DFT results

| compound | space group | case | functional | remark | result |
|---|---|---|---|---|---|
| Ba4Ga3Ge | Pmm2 | neutral Ba vacancy (next to 8 Ba, 5 Ga and 2 Ge), 32 atoms/cell | DFT-r2SCAN | - | mean outward shift of the defect site's first shell of neighbours 0.007 Å; largest shift of a host atom 0.384 Å |
| ZrAgAl | Cmcm | - | EAM (force field) | doubtful: it relaxed to a cell whose proportions differ from the given one's by over 8%; without LO-TO splitting | highest zone-center phonon 288 cm⁻¹ |
| TiRu3P2 | Pmc21 | (0 1 0) slab, 13.6 Å thick layer | vdW-DF3-opt2 | - | density of states within about 0.2 eV of the Fermi level 0.506 states/eV per atom |
| Ru2RhCo3Al6 | Pm | neutral Al-on-Ru antisite (site 1 of 2), 36-atom cell, from the pure elements | DFT-r2SCAN | - | formation energy 1.43 eV |